DFT results

- tetragonal Ca4BiSbO(101) surface (I4mm), terminated by a half layer of CaO over Ca, from the bulk band edges: HSE ionization energy 2.98 eV
- tetragonal BaMn4O8 (I4/m): r2SCAN+U Js 1.13 T, spin polarization at the Fermi level 100 %
- HfSiO4 (I41/amd), vacancy of Hf next to interstitial H: HSE (remark: v_Hf(-4) may not be converged) pair binding energy for (V(Hf)-H(i))[-3] from V(Hf)[-4] + H(i)[+1] (positive if bound) 3.14 eV
- hexagonal gallium iodate (P6_3), oxygen interstitial, in equilibrium with the host's decomposition products: r2SCAN with HSE06 band edges formation energy with the Fermi level at midgap 1.68 eV